First-principles data

PET-OMAD-S+D3(BJ) (machine-learned potential) run on HgHCl (space group P1) (remark: without LO-TO splitting) finished: highest zone-center phonon = 4070 cm⁻¹
PBEsol run on MgPt2In (space group I4/mmm, tetragonal) finished: lowest optical phonon at the zone centre (negative if imaginary) = 82.45 cm⁻¹, resistivity from phonons at 300 K (in the basal plane) = 6.001 μΩ cm, resistivity from phonons at 300 K (along c) = 2.507 μΩ cm, electron-phonon coupling constant λ = 0.165, electrons' mean free path at 300 K = 34.15 nm
r2SCAN run on Sr2Ru2NiIrAs4 (space group C222, orthorhombic), biaxial ε_∥ = -1.2%, (010) plane finished: volume = 19.5 Å³ per atom
HSE06 run on Nb2W3Mo4 (space group P-3m1), -1% biaxial strain in the (0001) plane finished: calculated band gap = 0.00 eV